First-principles data

a-InGaZnO<sub>4</sub> with OH coverage of 6.9 nm⁻², surface Ga atom (bonded to 3 O, and to O of the adsorbate; 0.9 Å below the adsorbate-free surface's top heavy atom) beside the adsorbed product of the step O-H* + O-AlMe(OiPr)* → (O)2Al(OiPr)* + CH4 (earlier: AlMe2(OiPr) monomer binds at O-H and loses Me as CH4), surface coverage 0.86 nm⁻²; r²SCAN on r²SCAN+rVV10 geometries (remark: one small patch, and a learned potential made the glass; the surface is metastable, as it has a lower form; the product may have lower forms); net Bader charge of the gallium atom in the ground state 1.88 e; net Bader charge of the core-ionized gallium atom, core-hole charge included 2.27 e
zinc-blende GaAs (space group F-43m), Be on Ga's site next to a vacancy of As, charge 0, atom: Ga with 3 As at 2.50 to 2.62 Å and 1 Ga at 2.94 Å, 2.0 Å from the defect; r2SCAN (remark: the vacancy's electrons may be shared out unevenly); net Bader charge on Ga in the ground state 0.44 e; change in Ga Bader charge relative to the perfect crystal -0.23 e
cubic RuSi (ruthenium silicide) (space group Pm-3m, #221), vacancy-mediated migration of Ga, occupying the Ru lattice site, associated with a missing Ru atom; r2SCAN; net Bader charge of the Ga atom in the transition state 0.31 e; m_Ga at the TS 0 μB; relaxation volume ΔV<sub>rel</sub> at the transition state 9.6 Å3; d<sub>min</sub>(Ga-Si) at the TS 2.42 Å; d<sub>min</sub>(Ga-Ru) at the TS 2.46 Å
fluorinated β-Ga<sub>2</sub>O<sub>3</sub>(010) (terminal F 2.9 nm⁻², bridging F 8.7 nm⁻²), surface Ga atom (bonded to 3 F and 3 O; 1.5 Å below the adsorbate-free surface's top heavy atom) beside reacted SiMe3Cl (split into C3H9Si (on F) and Cl (on Ga)), surface coverage 0.73 nm⁻²; r²SCAN on r²SCAN+rVV10 geometries (remark: the surface is metastable, as it has a lower form; other products may be lower); net Bader charge of the gallium atom in the ground state 2.07 e; net Bader charge of the core-ionized gallium atom, core-hole charge included 2.51 e
Ga substituted at the Ta position in non-crystalline TaB<sub>2</sub>, arithmetic mean over sites; r2SCAN (remark: a learned potential made the glass); Ga Bader charge 0.67 e; Bader volume of Ga 11.4 Å3; magnetic moment on Ga 0 μB; separation of the gallium atom from its closest neighbor 2.16 Å
orthorhombic TiSi (titanium silicide) (space group Pnma, #62), Ga interstitial migration, a > c > b; r2SCAN; Bader charge of Ga in the lowest-energy configuration -0.64 e; μ(Ga) in the lowest-energy state 0 μB; ground-state relaxation volume 20.3 Å3; shortest Ga-Si distance in the lowest-energy state 2.35 Å; shortest Ga-Ti distance in the lowest-energy state 2.59 Å
tetragonal intermetallic Ru<sub>2</sub>Al<sub>3</sub> (space group I4/mmm, #139), vacancy-mediated migration of Ga, occupying the Al lattice site, associated with a missing Al atom; r2SCAN; net Bader charge of the Ga atom in the transition state -0.06 e; m_Ga at the TS 0 μB; relaxation volume ΔV<sub>rel</sub> at the transition state -5.9 Å3; d<sub>min</sub>(Ga-Ru) at the TS 2.50 Å; d<sub>min</sub>(Ga-Al) at the TS 2.56 Å
ordered Hf<sub>0.5</sub>Zr<sub>0.5</sub>O<sub>2</sub> (space group Pc, #7), W on the Hf site adjacent to Ga on the Hf site, polar orthorhombic phase, Hf and Zr in alternate (001) planes, charge +1, atom: Ga with 6 O at 1.94 to 2.26 Å, part of the defect; r2SCAN; net Bader charge on Ga in the ground state 1.98 e
NbC (space group Fm-3m), Ga on Nb's site; r2SCAN; net Bader charge of gallium 1.46 e; magnetic moment on the Ga atom 0 μB; defect relaxation volume -1.2 Å3; nearest Ga–C separation 2.21 Å
GaN (gallium nitride), Cd on the Ga site adjacent to As on the N site, charge +1, atom: Ga with 3 N at 1.91 to 1.95 Å and 1 As at 2.30 Å, 2.3 Å from the defect; r2SCAN; net Bader charge on Ga in the ground state 1.44 e; change in Ga Bader charge relative to the perfect crystal -0.17 e
orthorhombic Mo<sub>2</sub>C (molybdenum carbide) (space group Pbcn, #60), Ga on the Mo site; r2SCAN; net Bader charge of gallium 0.71 e; magnetic moment on the Ga atom 0 μB; defect relaxation volume -0.3 Å3; nearest Ga–C separation 2.16 Å; nearest Ga–Mo separation 2.69 Å
PtAl2 (space group Fm-3m), Ga on Pt's site; r2SCAN; net Bader charge of gallium -2.69 e; magnetic moment on the Ga atom 0 μB; defect relaxation volume 2.1 Å3; nearest Ga–Al separation 2.61 Å
4H-SiC (space group P63mc), Ga on Si's site next to Ga on Si's site, 4H polytype, charge 0, on the Si site with 4 C at 1.89 to 1.90 Å, atom: Ga with 4 C at 1.98 to 2.06 Å, part of the defect; r2SCAN (remark: the ground state's spin is unsure); net Bader charge on Ga in the ground state 1.23 e
HfC (space group Fm-3m), Ga migration by the interstitial mechanism; r2SCAN; net Bader charge of the Ga atom in the transition state 0.56 e; m_Ga at the TS 0 μB; relaxation volume ΔV<sub>rel</sub> at the transition state 21.6 Å3; d<sub>min</sub>(Ga-C) at the TS 1.84 Å; d<sub>min</sub>(Ga-Hf) at the TS 2.24 Å